Calculated properties

the aqueous reaction SiCl4 + HF → HCl + SiFCl3, undissociated molecules at 1 mol/L in pure water, no explicit solvent; ωB97M-V/SMD//B3LYP-D4 (remark: checked against only a few measurements; the continuum hydrates HF too weakly); change in Gibbs energy on reaction at 25 °C: -41.9 kJ mol⁻¹; electronic reaction energy ΔE: -37.1 kJ mol⁻¹
reaction Ir(acac)(CO)2(g) → Ir(s) + 3/2 C2H4(g) + 4 CO(g) + 1/2 H2(g), acac: acetylacetonate; CCSD(T) with measured sublimation enthalpies; reaction enthalpy at 298 K: 3.19 eV